Simulation summary

crystal & system & method & remark & In 1s XPS binding energy shift (initial-state approximation) referenced to the mean of all In sites in the defect-free film [eV] & In 1s binding energy shift in the initial-state approximation, relative to the same atom without the defect [eV] \\
\hline
amorphous InGaZnO4 (a-InGaZnO4) & In atom (bonded to 4 O; to 5 O without the defect; 1.69 Å from the defect) at an O vacancy (charge +2; the missing O was bonded to 1 In, 1 Ga and 1 Zn; nearest metals In at 1.7 Å, Zn at 2.1 Å, Zn at 3.0 Å, Ga at 3.1 Å and Ga at 3.4 Å) & DFT (r2SCAN) & not checked against measurements; a learned potential made the glass; includes a lasting rearrangement of the glass; without the cell's charged background, about 0.2 eV higher per unit of positive charge; with the core hole its sign may differ & 0.21 & -0.18 \\
amorphous indium gallium zinc oxide with an atomic ratio of In:Ga:Zn = 3:1:2 & In atom (with a share of the trapped electrons; neighbours O at 2.07, 2.13, 2.27 and 2.34 Å; nearest metal In at 2.97 Å; 1.72 Å from the defect) at an O vacancy (charge 0; the missing O was bonded to 4 In; nearest metals In at 1.7 Å, In at 2.1 Å, In at 2.2 Å, In at 2.4 Å and Ga at 3.4 Å) & DFT (r2SCAN) & not checked against measurements; a learned potential made the glass; includes a lasting rearrangement of the glass; with the core hole its sign may differ & 0.03 & 0.23 \\
amorphous indium gallium zinc oxide with an atomic ratio of In:Ga:Zn = 2:1:1 & In atom (bonded to 6 O; 3.94 Å from the defect) at interstitial H (charge -1; as H on metal; nearest metals Ga at 1.6 Å, In at 2.1 Å, Ga at 2.9 Å, Ga at 3.3 Å and Ga at 3.7 Å) & DFT (r2SCAN) & not checked against measurements; a learned potential made the glass; usually not the lowest form at this charge; includes a lasting rearrangement of the glass; without the cell's charged background, about 0.2 eV higher per unit of positive charge; with the core hole its sign may differ & -0.04 & -0.09 \\